Measurements on undoped InGaO3 (β-Ga2O3 type, C2/m) find a band gap of 3.3 eV (approximate). Within HSEsol, Zn_Ga in indium gallium oxide (InGaO3) in #194 (1 in 6) is found to have a theoretical widest gap near the Fermi level of 1.981 eV, a theoretical gap between filled and empty levels of 0.703 eV, a net spin moment of the cell of 1 μB and a largest spin moment on one atom of 0.230 μB.

Within DFT (PBE), Zr2Co2BiSb in P-4m2 is found to have a volume of 19.5 Å³ per atom.

A thin (110)-oriented layer of PbSe (lead(II) selenide) (about 9 Å thick) was studied in DFT-LDA, where its ionization potential equals 4.94 eV.

RhPt2 in P-3m1 (under +1.5% of biaxial strain in the (0001) plane ({111} on the underlying cubic axes)) was studied in WC (remark: doubtful: the average over energy may be far from the value at the Fermi level itself, and can even change the other way), where its density of states within about 0.4 eV of the Fermi level equals 1.653 states/eV per atom.